DFT results

PBEsol on HSE06 geometries run on rutile titanium dioxide, Os substitutional on Ti (Os(Ti)), charge +2, spin 1, about C2h symmetry, nucleus: Ti with 6 O at 1.90 to 2.10 Å, 3.65 Å from the atom with the most spin, mean of 2 alike (remark: hardly checked against measurements for such a metal) finished: isotropic hyperfine parameter a for ⁴⁷Ti = -1.90 MHz, dipolar hyperfine constant T for ⁴⁷Ti (A∥ = a_iso + 2T) = -0.33 MHz